CsOsF6 (R-3) (+1.5% uniaxial strain along [1-100]) was studied in r2SCAN+D3(BJ)-ATM, where its maximum local spin moment equals 1.674 μB, its strain-induced change in total energy equals 0.347 meV per atom and its uniaxial stress σ (positive in tension) equals 0.417 GPa.
Within HSE06, LaFeF₆ (Fm-3m) is found to have a maximum local spin moment of 4.292 μB.
Within OFR2, manganese metasilicate (MnSiO₃) (R-3) (-0.8% biaxial strain in the (0001) plane) is found to have a maximum local spin moment of 4.398 μB.
Within r2SCAN+rVV10, Cd₂MnS₃ (P6₃mc) (+2% biaxial strain in the (11-20) plane) (remark: not the ground state) is found to have a maximum local spin moment of 4.481 μB.